DFT results

r2SCAN+rVV10 gives RuO4 adsorbed on Si$_{0.5}$Ge$_{0.5}$(100)(2×1) at 1 ML H coverage (one H on each dimer atom) (1.22 nm² cell) (remark: a lower, reacted state exists; one random arrangement of the alloy) a shortest distance from the molecule's O to the surface's Ge of 2.86 Å.